Q: What does HSE06 give for Al2TeSe4 (space group #87) (remark: doubtful: it includes the strain energy of another functional's geometry)?
A: The energy of mixing from Al2Se5 and Al2Te5 in the I4/m structure is -106.1 meV/atom.